Simulation summary

Calculations on NdCdIn2 (P4/mmm) with r²SCAN yield a bulk modulus of 61 GPa.

With r²SCAN, we obtain for YNb2Fe9 (R-3m) a bulk modulus of 150 GPa.

With GGA-PBEsol, we obtain for Ge1 S3 Y4 (R-3m, No. 166) a bulk modulus of 89 GPa.

Calculations on YHf2N3 (P-3m1) with r²SCAN yield a bulk modulus of 241 GPa.

With r²SCAN, we obtain for As2 Cu2 K1 La1 (P-3m1, No. 164) a bulk modulus of 51 GPa.

Calculations on Ga6 O14 Sr5 (P21/c, No. 14) with r²SCAN yield a bulk modulus of 97 GPa.

Calculations on Gd4 Te7 (P-4m2, No. 115) with r²SCAN yield a bulk modulus of 58 GPa.

Calculations on ordered Hf0.5Ti0.5N (P4/mmm, No. 123) with r²SCAN yield a bulk modulus of 283 GPa.

Calculations on TlY4S3 (P63/mmc) with r²SCAN yield a bulk modulus of 84 GPa.

Calculations on CdBe2Se3 (Fdd2) with r2SCAN+rVV10 yield a bulk modulus of 69 GPa.

With r²SCAN, we obtain for Ca3Pd4P4 (Pmmm) a bulk modulus of 104 GPa.

With r2SCAN+rVV10, we obtain for chalcopyrite BeGeP2 a bulk modulus of 93 GPa.

Calculations on Cr2 Se4 Ti1 (C2/m, No. 12) with r²SCAN yield a bulk modulus of 73 GPa.

With r²SCAN, we obtain for L21 Fe2VSi a bulk modulus of 208 GPa.

With r2SCAN+U, we obtain for Cu1 Mo2 O8 Zn1 (P1, No. 1) a bulk modulus of 68 GPa.

With r²SCAN, we obtain for Al5 Mn1 (C2/m, No. 12) a bulk modulus of 89 GPa.

Calculations on γ-Li2BeSiO4 with r²SCAN yield a bulk modulus of 115 GPa.

Calculations on Co3 Fe2 Mn1 (P4/mmm, No. 123) with r²SCAN yield a bulk modulus of 206 GPa.

Calculations on Ir2 O5 (C2/c, No. 15) with r²SCAN yield a bulk modulus of 191 GPa.

Calculations on Al1 O4 W1 (C2/m, No. 12) with r2SCAN+U yield a bulk modulus of 265 GPa.

With r²SCAN, we obtain for Ba5 H1 Sb3 (I4/mcm, No. 140) a bulk modulus of 26 GPa.

With r²SCAN, we obtain for Cd1 O4 S1 (F-43m, No. 216) a bulk modulus of 60 GPa.

Calculations on V3Al2C (P4132) with r²SCAN yield a bulk modulus of 200 GPa.

With r²SCAN, we obtain for Fe3 Ga3 Ge2 (P-1, No. 2) a bulk modulus of 95 GPa.